DFT results

With r²SCAN, we obtain for an In atom (neighbours O at 2.03, 2.12 and 2.16 Å; H at 1.71 Å; nearest metal Zn at 3.03 Å; 1.71 Å from the defect) at an O vacancy holding two H (charge +2; as one H on metal and a hydroxyl; the missing O was bonded to 2 In and 1 Zn; nearest metals In at 2.0 Å, Zn at 2.5 Å, Zn at 2.8 Å, Zn at 3.7 Å and Ga at 4.0 Å) in InGaZnO<sub>4</sub> (amorphous, low density, 4.75 g/cm³) (remark: such values missed their lab check, which had only other elements; a learned potential made the glass; includes a lasting rearrangement of the glass) a ¹¹⁵In nuclear quadrupole coupling constant (C_Q) of -475 MHz and an electric field gradient asymmetry parameter of 0.07.